Co3O5Te [P-1, No. 2]
functional: r²SCAN+U+rVV10
formation energy from the elements: -1.14 eV atom⁻¹

SrMnFe4O8 [P-31m]
functional: r²SCAN+U
average volume per atom: 12.8 Å³ per atom

BiAgCs2 [Cmcm, No. 63]
functional: r²SCAN
net spin moment: 0.00 μ_B/atom

K2Ba2Fe3Ru5As4P4 [P1]
functional: r²SCAN
formation energy from the elements: -0.71 eV atom⁻¹

Lu2Ta3ReRu9Sn5 [I-4m2], (101) surface
functional: r²SCAN
specific surface energy: 2.24 J/m^2

V2OsO6 [P-421m, No. 113]
functional: r²SCAN
G-modulus: 111 GPa
E: 291 GPa

V12CuO30 (001) [C2/m, No. 12]
functional: r²SCAN
specific surface energy: 0.19 J/m^2

Ti2Y2O7 [C2/m, No. 12]
functional: r²SCAN
ρ: 3.95 g/cm³
ΔE vs. competing phases: 43 meV atom⁻¹
atomization energy per atom: 7.02 eV atom⁻¹
experimental value: Ti2Y2O7 (pyrochlore, Fd-3m): density = 5.03 g/cm³ (directly measured density)

PdSi3 [P21/m, No. 11]
functional: r²SCAN
net spin moment: 0.00 μ_B/atom

Ge2S4F [C2221]
functional: r²SCAN+rVV10
ρ: 3.14 g/cm³
ΔE vs. competing phases: 16 meV atom⁻¹
atomization energy per atom: 3.79 eV atom⁻¹

corundum-type Ir2O3
functional: r²SCAN
average volume per atom: 11.0 Å³ per atom

GaBa2Se3 [P21/c, No. 14]
functional: r²SCAN
net spin moment: 0.00 μ_B/atom

Fe3MnTi2 [R-3m, No. 166]
functional: r²SCAN
bulk modulus B: 131 GPa

RuLu2O6 [Pbca, No. 61]
functional: r²SCAN
ρ: 8.26 g/cm³
ΔE vs. competing phases: 29 meV atom⁻¹
atomization energy per atom: 6.12 eV atom⁻¹

YFeC [P42/mmc]
functional: r²SCAN
maximum local magnetic moment: 2.02 μB
magnetic polarization J: 0.00 T
abs(P(E_F)): 0.00 %
energy of the lowest non-ferromagnetic order relative to the ferromagnetic state: -200 meV per magnetic atom

super-tetragonal FeBiO3
functional: r²SCAN+U
ρ: 7.83 g/cm³
ΔE vs. competing phases: 19 meV atom⁻¹
experimental value: FeBiO3 (rhombohedral R3c): density = 8.33 g/cm³ (powder, X-ray density, XRD Rietveld)

rock-salt YAs [Fm-3m, No. 225]
functional: r²SCAN
ρ: 5.51 g/cm³
atomization energy per atom: 5.31 eV atom⁻¹
density of states at the Fermi level: 0.076 per eV per atom
experimental value: density = 5.59 g/cm³ (298 K), cohesive energy = 1043 kJ/mol (heats of formation)

V3BaNS4 [P1, No. 1]
functional: r²SCAN
net spin moment: 0.00 μ_B/atom

Ir25Mn3 [R3, No. 146]
functional: r²SCAN
formation energy from the elements: -0.09 eV atom⁻¹

IrOF4 [P-1]
functional: r²SCAN
ρ: 5.42 g/cm³
atomization energy per atom: 3.66 eV atom⁻¹

Bi9AgLi26 [P63/mcm, No. 193]
functional: r²SCAN+rVV10
formation energy from the elements: -0.59 eV atom⁻¹

IrMnLa2N4 [Pnma, No. 62]
functional: r²SCAN
net spin moment: 0.00 μ_B/atom

Ti2CuLa4O11 [P4/mmm, No. 123]
functional: HSE
average volume per atom: 14.4 Å³ per atom

ScAg3GaBi3 [P4/nmm]
functional: r²SCAN+rVV10
net spin moment: 0.00 μ_B/atom